Li2VNbO6 (space group Amm2, No. 38) by AM05 (remark: doubtful) → hole effective mass m_h* harmonically averaged over directions 3.061 m_e
GaAlO3 (space group P2_1, No. 4), under uniaxial strain of +0.75% in the [100] direction by PBEsol (remark: doubtful) → hole effective mass m_h* harmonically averaged over directions 4.029 m_e
montroydite (HgO) (space group Pnma), +0.75% shear strain between [001] and [100] by r²SCAN+D3(BJ) → hole effective mass m_h* harmonically averaged over directions 1.256 m_e, E_strain 0.041 meV atom⁻¹, shear stress 0.087 GPa
Sc2AlN3 (space group Immm, No. 71), (001) plane strained biaxially by +3%, remaining dimensions unchanged by r²SCAN+rVV10 → hole effective mass m_h* harmonically averaged over directions 0.445 m_e, E_strain 30.85 meV atom⁻¹, mean in-plane stress (negative in compression) 15.03 GPa
Sc3InAlN5 (space group R3m, No. 160), (0001) plane strained biaxially by +3%, remaining dimensions unchanged by r²SCAN → hole effective mass m_h* harmonically averaged over directions 0.615 m_e, E_strain 31.20 meV atom⁻¹, mean in-plane stress (negative in compression) 14.41 GPa
Mo2SSe3 (space group P3m1), +1% biaxial strain in the (0001) plane by LDA → hole effective mass m_h* harmonically averaged over directions 0.867 m_e, E_strain 2.984 meV atom⁻¹, mean in-plane stress (negative in compression) 2.459 GPa
Cs2PtC2 (space group P-3m1, No. 164) by r²SCAN → hole effective mass m_h* harmonically averaged over directions 0.389 m_e
BaGeMoO6 (space group P312, No. 149) by r²SCAN → hole effective mass m_h* harmonically averaged over directions 2.721 m_e
CsRbSn2I6 (space group P4/mmm, No. 123) by PBE → hole effective mass m_h* harmonically averaged over directions 0.051 m_e
Al3P2As (space group Imm2) by revPBE → hole effective mass m_h* harmonically averaged over directions 0.319 m_e
ZnSnO2 (space group P2_1/m, No. 11) by r²SCAN+rVV10 → hole effective mass m_h* harmonically averaged over directions 1.598 m_e
Sn3S4Se2, two-dimensional structure by GLLB-SC → hole effective mass m_h* harmonically averaged over directions 0.440 m_e
MgZnSc4O8 (space group F-43m, No. 216), lattice fixed to that of MgZnIn4O8 by PBEsol → hole effective mass m_h* harmonically averaged over directions 1.051 m_e
BaCdAsF (space group P4/nmm, No. 129), under uniaxial strain of +3% in the [001] direction by r²SCAN → hole effective mass m_h* harmonically averaged over directions 0.419 m_e, E_strain 4.402 meV atom⁻¹, uniaxial stress σ (positive in tension) 1.514 GPa
SnSi2C3 (space group P6_3mc, No. 186) by r²SCAN → hole effective mass m_h* harmonically averaged over directions 0.560 m_e, Voigt–Reuss–Hill shear modulus 143.8 GPa, VRH-averaged elastic modulus E 343.5 GPa, single-crystal elastic constant C11 392.2 GPa, single-crystal elastic constant C12 96.61 GPa
SrCaGaTaO6 (space group I-4, No. 82), +1.2% isotropic strain within the (001) plane by PBEsol (remark: doubtful) → hole effective mass m_h* harmonically averaged over directions 1.958 m_e
Cs2TeSe2 (space group Cmc2_1, No. 36) by PBE → hole effective mass m_h* harmonically averaged over directions 1.613 m_e
GeBi2Sb2Te7 (space group P3m1, No. 156) by rVV10 (remark: doubtful: the gap is so narrow that the bands may be inverted) → hole effective mass m_h* harmonically averaged over directions 0.049 m_e
Cu2Sc2S3Se (space group C2), at 0.5 GPa by PBEsol (remark: doubtful) → hole effective mass m_h* harmonically averaged over directions 1.522 m_e
CsCdI2Br (space group C2, No. 5) by PBE+SOC (remark: doubtful) → hole effective mass m_h* harmonically averaged over directions 1.855 m_e
CdHgSSe (space group P3m1) by r²SCAN+D3(BJ) (remark: doubtful: the gap is so narrow that the bands may be inverted) → hole effective mass m_h* harmonically averaged over directions 0.103 m_e
zinc-blende CdTe (space group F-43m), +2.4% uniaxial strain along [110] by revPBE → hole effective mass m_h* harmonically averaged over directions 0.188 m_e [experimental value: unstrained CdTe (zincblende, F-43m): hole mass 0.66 m_e]
PbCdTe2 (space group P3m1, No. 156) by rSCAN (remark: doubtful) → hole effective mass m_h* harmonically averaged over directions 0.484 m_e
LaScSi2O7 (space group C2, No. 5), +1.6% isotropic strain within the (010) plane by r²SCAN → hole effective mass m_h* harmonically averaged over directions 2.426 m_e, E_strain 4.826 meV atom⁻¹, mean in-plane stress (negative in compression) 3.975 GPa
Ba4HfZrTi2O12 (space group Amm2), +2% biaxial strain in the (100) plane by r²SCAN (remark: doubtful) → hole effective mass m_h* harmonically averaged over directions 1.423 m_e
MgMnTe2 (space group P3m1) by LDA+U (remark: not the ground state) → hole effective mass m_h* harmonically averaged over directions 0.296 m_e, largest local magnetic moment (spin contribution) 4.422 μB
Mg3ZnO4 (space group Pmmm, No. 47), +1.12% [001]/[100] shear strain by PBE+D3(BJ) → hole effective mass m_h* harmonically averaged over directions 1.400 m_e
CsCuF2 (space group R-3m) by PBEsol+U (remark: doubtful) → hole effective mass m_h* harmonically averaged over directions 3.443 m_e
SnSi2O6 (space group C222, No. 21), lattice fixed to that of GeSi2O6 by mBJ (remark: doubtful) → hole effective mass m_h* harmonically averaged over directions 2.748 m_e
CaSrSn2O6 (space group P4/mmm, No. 123) by PBEsol (remark: doubtful) → hole effective mass m_h* harmonically averaged over directions 0.999 m_e
Pb2OF5 (space group C2/m, No. 12) by PBE → hole effective mass m_h* harmonically averaged over directions 1.499 m_e
InAl5P6 (space group Pmm2, No. 25), lattice fixed to that of InAl5As6 by PBEsol → hole effective mass m_h* harmonically averaged over directions 0.466 m_e, Voigt–Reuss–Hill shear modulus 41.02 GPa, VRH-averaged elastic modulus E 96.86 GPa, Hill-averaged Poisson ratio 0.180, longitudinal acoustic velocity (polycrystalline average) 6.423 km s⁻¹